Q: What does r²SCAN give for LiRuAlSi [No. 216]?
A: The atomic volume is 13 Å³/atom.

Task: estimate the r2SCAN+rVV10 result for the (111) surface plane of CoIn$_{3}$ [No. 136] (spin-paired calculation).
Answer: surface energy σ 1.0 J/m^2

Task: estimate the derived from the study of a defect (r2SCAN, against HSE06's band edges), and from the study of self-trapping (r2SCAN, with the carrier's self-interaction removed) result for interstitial H in SrAuO2 [C2/m].
Answer: energy to replace an electron hole with H⁺ -0.67 eV

Q: What does the study of a defect (r2SCAN, against HSE06's band edges) give for $\mathrm{Ni_{Cu}}$ in LiCuHgHfO$_{4}$ [No. 10]?
A: The ΔH$_{f}$ of the defect at E$_{F}$ = E$_{VBM}$ + E$_{g}$/2 in its most favorable growth limit is 1.51 eV.